Simulation summary

When the initial uptake of bis(cyclopentadienyl)dimethylhafnium with no inhibitor on model native CuO_x surface (Cu$_{2}$O(100), 5.6 bridge-bonded OH per nm²) relative to an amorphous SiO$_{2}$ surface (4.1 OH per nm²) (10 Pa precursor partial pressure) is calculated with transition-state theory on rev-vdW-DF2//r²SCAN+rVV10 (no better than guessing on published processes) (remark: this method missed its lab check on sticking probabilities; first steps on ideal surfaces, not a film's selectivity; one patch of a glass that a learned potential made; the slab has a lower form; this approach missed its lab check on selectivity), the log₁₀ of the uptake-rate ratio of oxidized Cu to SiO$_{2}$ at 150 °C is -3.4, the log₁₀ of the uptake-rate ratio of oxidized Cu to SiO$_{2}$ at 250 °C is -4.0 and the log₁₀ of the uptake-rate ratio of oxidized Cu to SiO$_{2}$ at 350 °C is -4.0.